Calculated properties

formula  symmetry  theory  remark  energy relative to the P21/c structure [meV/atom]
tetragonal tungstic oxide  P4/ncc  r2SCAN  -  3.65
cubic hafnium dioxide  Fm-3m  revPBE  doubtful: it includes the strain energy of another functional's geometry  101.2
trigonal zinc germanium dinitride  P3m1  revPBE  doubtful: it includes the strain energy of another functional's geometry  129.1
t-zirconium oxide  -  PBE  -  37.20